Computed values

cubic antiperovskite Ba$_{3}$NSb (space group Pm$\bar{3}$m) by DFT-HSE06 → computed energy gap 0.53 eV